* Sn-doped Σ9 (114)[1-10] symmetric tilt grain boundary of fcc Ir, one solute atom per 1.25 nm²: r²SCAN (remark: this method missed its lab check) segregation energy at the most stable site, relative to a substitutional site in bulk Ir (negative = favorable segregation) -1.17 eV